First-principles data

formula, system, theory, remark, core-level O 1s binding-energy shift (relative to its element's mean in the defect-free film) [eV]
reduced-density amorphous InGaZnO4 (ρ = 4.75 g cm⁻³), "O atom (neighbours Ga at 1.84 Å (which has 4 O), In at 2.12 Å (5 O), In at 2.12 Å (5 O)), sample 5, generated by quenching, no defect introduced", r²SCAN ΔSCF, not checked against measurements; a learned potential made the glass, -0.05